DFT results

Q: What does LAK + defect scattering theory give for an Al vacancy (VAl) in Al6 Re1 (No. 63) (Al 8e site) (remark: not checked against measurements; only the initial slope, as a whole at.% may add far less; may not be converged with the cell's size)?
A: The direction-averaged residual resistivity per atomic percent in the dilute limit is 49.1 μΩ cm per at.%.

Task: estimate the RPBE + defect scattering theory result for oxygen displaced off-center from the osmium lattice site in OsSi (osmium monosilicide) (No. 221) (remark: not checked against measurements; may not be converged with the cell's size; spin-orbit coupling would change it).
Answer: dilute-limit defect resistivity per at.% 10.4 μΩ cm per at.%

Task: estimate the r2SCAN + defect scattering theory result for Fe replacing Si (FeSi) in CoSi2 (cobalt disilicide) (No. 225) (remark: not checked against measurements).
Answer: dilute-limit defect resistivity per at.% 17.4 μΩ cm per at.%

Q: What does PBEsol + defect scattering theory give for Fe on Au's site in Au (Fm-3m) (remark: spin-orbit coupling would change it; the functionals differ widely)?
A: The dilute-limit defect resistivity per at.% is 7.55 μΩ cm per at.%.

Task: estimate the PBEsol + defect scattering theory result for P at an interstitial site (P_i) in Ni2Si (dinickel silicide) (No. 62) (remark: not checked against measurements; may not be converged with the cell's size; a host atom left its site as it relaxed).
Answer: direction-averaged residual resistivity per atomic percent in the dilute limit 32.6 μΩ cm per at.%

Q: What does LAK + defect scattering theory give for Re replacing Al (ReAl) in RuAl (ruthenium aluminide) (No. 221) (remark: not checked against measurements)?
A: The dilute-limit defect resistivity per at.% is 5.31 μΩ cm per at.%.

Task: estimate the RPBE + defect scattering theory result for nitrogen displaced off-center from the silicon lattice site in ZrSi2 (zirconium disilicide) (No. 63) (4c Si position, closest atom Si at 2.60 Å) (remark: not checked against measurements).
Answer: direction-averaged residual resistivity per atomic percent in the dilute limit 57.8 μΩ cm per at.%

Task: estimate the LAK + defect scattering theory result for Pt replacing Ni (PtNi) in NiAl (nickel monoaluminide) (No. 221) (remark: not checked against measurements; spin-orbit coupling would change it).
Answer: dilute-limit defect resistivity per at.% 0.985 μΩ cm per at.%

Q: What does PBEsol + defect scattering theory give for P at an interstitial site (P_i) in TaSi2 (tantalum disilicide) (No. 180) (remark: not checked against measurements)?
A: The direction-averaged residual resistivity per atomic percent in the dilute limit is 60.8 μΩ cm per at.%.

Q: What does LAK + defect scattering theory give for O at an interstitial site (O_i) in Al3Nb (niobium trialuminide) (No. 139) (D0_22 structure) (remark: not checked against measurements; only the initial slope, as a whole at.% may add far less)?
A: The direction-averaged residual resistivity per atomic percent in the dilute limit is 19.2 μΩ cm per at.%.

Q: What does PBEsol + defect scattering theory give for vanadium replacing Si in CoSi (cobalt monosilicide) (No. 198) (remark: not checked against measurements; only the initial slope, as a whole at.% may add far less; may not be converged with the cell's size)?
A: The dilute-limit defect resistivity per at.% is 44.7 μΩ cm per at.%.

Task: estimate the PBEsol + defect scattering theory result for a Cu antisite on the Al site (CuAl) in CuAl2 (copper dialuminide) (No. 140) (remark: not checked against measurements).
Answer: direction-averaged residual resistivity per atomic percent in the dilute limit 2.32 μΩ cm per at.%

Task: estimate the RPBE + defect scattering theory result for a substitutional Be dopant (BeRh) in Rh (rhodium) (No. 225).
Answer: dilute-limit defect resistivity per at.% 3.28 μΩ cm per at.%

Task: estimate the RPBE + defect scattering theory result for oxygen displaced off-center from the iridium lattice site in Al1 Ir1 (No. 221) (remark: not checked against measurements; spin-orbit coupling would change it).
Answer: dilute-limit defect resistivity per at.% 20.6 μΩ cm per at.%